Computed values

With r²SCAN, we obtain for a complex of C-site Cl and Si-site Be in 4H-SiC in P63mc (on a hexagonal C lattice site and a quasi-cubic Si lattice site, total spin moment 1 μB in the 0 charge state and 0 μB in the -1 charge state) (remark: depends on the cell's size) a mass-weighted structural difference ΔQ = (Σ m_i ΔR_i²)^½ between charge states 0 and -1 of 1.00 amu^½ Å and a largest single-atom relaxation between charge states 0 and -1 of 0.14 Å.
With r2SCAN+rVV10, we obtain for the band of the antisymmetric C-H stretch of CH3 bonded to C (4 modes per cell) at the reacting site after the step Si-H* + Hf(MeCp)2Me(OMe) → Si-Hf(MeCp)2(OMe)* + CH4 on Si(100)-(2×1), with one H on each dimer atom (1.2 nm² cell) (remark: the product may have lower forms) a lowest harmonic frequency in the band of 3070 1/cm, a maximum harmonic wavenumber among the band's modes of 3119 1/cm, a vibrational wavenumber (harmonic, probing field normal to the surface) of 3094 1/cm and an infrared absorption wavenumber (harmonic approx., in-plane field) of 3088 1/cm.
Calculations on O-site F in zircon (ZrSiO4) (total spin moment of 0 μB in the +1 charge state and 1 μB in the 0 charge state) with DD-r2SCAN (remark: one charge is never the lowest (negative U); such values missed their lab check) yield a Franck–Condon relaxation energy in charge state +1 after a vertical transition from charge state 0 of 1.08 eV, a HR factor, q = +1, starting at the q = 0 geometry of 20, an effective phonon frequency ħΩ for charge state +1 in the +1/0 configuration coordinate diagram of 47 meV, a Franck–Condon relaxation energy in charge state 0 after a vertical transition from charge state +1 of 0.93 eV, a HR factor, q = 0, starting at the q = +1 geometry of 17 and an effective phonon frequency ħΩ for charge state 0 in the +1/0 configuration coordinate diagram of 45 meV.
Calculations on a Ga atom (neighbours O at 1.84, 1.86 and 1.88 Å; H at 1.59 Å; nearest metal Ga at 2.97 Å; 1.59 Å from the defect) at an O vacancy holding one H (charge +1; as H on metal; the missing O was bonded to 3 Ga; nearest metals Ga at 1.9 Å, Ga at 1.9 Å, Ga at 2.6 Å, In at 3.2 Å and Ga at 3.3 Å) in amorphous oxide of In and Ga in the atomic ratio 1:2 with LAK ΔSCF on r2SCAN geometries (remark: not checked against measurements; a learned potential made the glass; without the cell's charged background, about 0.2 eV higher per unit of positive charge) yield an E_B(Ga 2p) − ⟨E_B(Ga 2p, defect-free film)⟩ of -0.14 eV.